the reaction HCOOH* → CHOH* + O* on Ru(0001) precovered with 2.5 acac per nm², 1.59 nm² cell, acac: acetylacetonate by harmonic transition-state theory on rev-vdW-DF2 (remark: this method missed its lab check on clean surfaces' barriers) → log10 kf(200 °C) in s⁻¹ 5.3, log10 kf(300 °C) in s⁻¹ 6.7, log10 kf(400 °C) in s⁻¹ 7.6, log10(k_rev/s⁻¹) at 300 °C, per site at unit coverages 0.5
BN (F-43m, #216), substitutional carbon impurity at the boron site, net spin 1 μB at charge 0 and 0 μB at charge -1 by HISS (remark: one charge is never the lowest (negative U); such values missed their lab check) → energy released on relaxing charge state 0 from the equilibrium geometry of charge state -1 to its own 3.52 eV, mean number of phonons emitted (Huang–Rhys factor) on relaxing in charge state 0 from the charge -1 geometry 32, effective harmonic phonon energy of the q = 0 potential energy curve in the 0/-1 configuration coordinate diagram 108 meV, energy released on relaxing charge state -1 from the equilibrium geometry of charge state 0 to its own 1.38 eV, mean number of phonons emitted (Huang–Rhys factor) on relaxing in charge state -1 from the charge 0 geometry 12, effective harmonic phonon energy of the q = -1 potential energy curve in the 0/-1 configuration coordinate diagram 108 meV
luzonite Ga3AlAs4 (P-43m), In on Al's site, an ordered alloy by r²SCAN with HSE06 band edges → single stable charge state of the dopant 0.00 e
MgZnO2, Pmc2₁ phase, with 12.5% of Zn replaced by Ga (2.6 × 10^21 cm^-3), ordered alloy, periodic array of neutral dopants, at the undoped r2SCAN lattice, no spin-orbit coupling by DFT (r2SCAN) (remark: the same calculation in HSE06 missed its lab check) → calculated ΔEg (undoped host, same electron density, jellium background) -0.062 eV, optical gap widening in a charged cell of the undoped host with as many extra electrons and a uniform positive background 1.539 eV, optical mass m_opt with the donors replaced by host atoms and jellium at the same free-electron count 0.599 mₑ, unscreened plasma energy Ep of the undoped host with an equal conduction-electron density on a uniform positive background 2.47 eV